First-principles data

AlAsGaN in P3m1, P<sub>As</sub>, 1 in 9
functional: PBE
D(E) averaged from about 0.4 eV below to about 0.4 eV above E<sub>F</sub>: 0.130 states/eV per atom

Ta in Im-3m, neutral V<sub>Ta</sub>, 32-atom cell
functional: r2SCAN
mean outward displacement of first-shell atoms from the defect site: -0.160 Å
greatest distance moved by any host atom: 0.160 Å